Computed values

| Compound | Symmetry | System | Functional | Remark | Result |
|---|---|---|---|---|---|
| hydroxylated α-cristobalite SiO2(101) (single silanols, 4.9 OH/nm²) | - | band of the antisymmetric C-H stretch of CH3 bonded to N (the lower in wavenumber of 2 such; 5 modes per cell) at the reacting site after the step La-O-H* + Hf(NMe2)4 → La-O-Hf(NMe2)3* + HNMe2 (earlier: LaCp3 binds at O-H and loses Cp as CpH, then H2O replaces the grafted group's Cp with OH, releasing CpH (twice)), in-plane cell area of 1.6 nm² | r2SCAN+rVV10 | such values missed their lab check in r2SCAN+rVV10; other bonds also changed, which the equation doesn't show; the product may have lower forms | intensity-weighted average harmonic wavenumber 2966 1/cm; anharmonic wavenumber estimated from a Morse potential 2836 1/cm; harmonic frequency with H replaced by D 2197 1/cm |
| monoclinic HfO2 | P21/c | C on O's site next to Sc on Hf's site, charge +1, at a 3-fold site of O, C1 symmetry, local vibrational mode: the only one, mainly a stretch of O-C | RPBE at r2SCAN's lattice | its lab check passed, but had no case like this; the ground state's spin is unsure | ν_harm 1257 1/cm |